Computed values

Task: estimate the strained cells' levels (r2SCAN, without spin-orbit coupling) result for monoclinic Bi1 F1 Se2 Sr1 (space group P2$_1$/m) (temperature: 900, bands: hse06, carriers: electrons, doping: 19).
Answer: electron DP constant 4.4 eV

Task: estimate the r2SCAN meta-GGA result for rhombohedral Cl1 Mg2 N1 (space group R$\bar{3}$m).
Answer: magnetic moment 0.00 μB/atom

Task: estimate the B3LYP result for PbZr2O6 (space group P-31m).
Answer: V/N 13.3 Å3/atom

Task: estimate the r2SCAN, for the best-conducting or the mean polarisation result for tetragonal molybdenum germanide (Mo$_5$Ge$_3$) (space group I4/mcm) (remark: above a zero of ε1 at 0.80 eV that is too damped to count).
Answer: lowest plasmon excitation energy (polarization-averaged or polarized along the best-conducting direction) 22.11 eV

Task: estimate the r2SCAN meta-GGA result for defect chalcopyrite HgGa2Te4 (space group I-4).
Answer: V/N 32.8 Å3/atom

Q: What does r2SCAN meta-GGA give for the hexagonal La-Pd-In compound La$_3$Pd$_2$In$_3$(20$\bar{2}$1) surface (space group P$\bar{6}$2m)?
A: The surface energy is 0.89 J/m2.

Task: estimate the r2SCAN+rVV10 result for alpha-SnO (space group P4/nmm).
Answer: κ-weighted median phonon MFP (r2SCAN, BTE, 300 K) 30.0 nm and 4ph scattering rate Γ$_{4ph}$ normalised by the total rate for heat-carrying modes at 300 K (BTE with r2SCAN force constants) 5.7 %

Task: estimate the vdW-DF-cx result for orthorhombic Rh-Zn compound RhZn$_6$ (space group Cmmm).
Answer: V/N 14.7 Å3/atom